Ta(NH2)Br* isomerization to Ta(HBr)(NH)* on ε-TaN(10-11) (N termination)
functional: r2SCAN+rVV10//rev-vdW-DF2
remark: this method puts whole depositions too far uphill
ΔEr (each adsorbed species calculated separately): 2.30 eV